compound	case	functional	remark	quadrupole coupling C_Q of ¹⁷O [MHz]
underdense amorphous InGaZnO$_{4}$ of density 5.24 g/cm³	O atom (bonded to 2 In and 1 Ga; 3.93 Å from the defect) at an O vacancy (charge +2; the missing O was bonded to 2 Ga and 1 Zn; nearest metals Zn at 2.3 Å, Ga at 2.5 Å, Ga at 2.7 Å, In at 3.3 Å and Ga at 3.8 Å)	LAK on r2SCAN geometries	such values missed their lab check; a learned potential made the glass; includes a lasting rearrangement of the glass	5.04